Calculated properties

In experiments on AgInSe2 (chalcopyrite, I-42d), the bulk modulus is 42 GPa.
Task: estimate the HSE06 result for AgInSe2 (P4_2/m).
Answer: bulk modulus 5 GPa

Task: estimate the GGA-PBEsol result for Hg3Bi3Te5Se (Cm) (remark: doubtful: the cells may differ in a second way, such as a distortion that only some of them made, so their differences needn't come from the stated change).
Answer: bulk modulus 47 GPa

Task: estimate the MACE-MPA-0 (machine-learned potential) result for Nb2AgCo3 (R-3m).
Answer: bulk modulus 182 GPa

Task: estimate the r2SCAN+rVV10 result for NbWMoSe6 (P3m1).
Answer: bulk modulus 50 GPa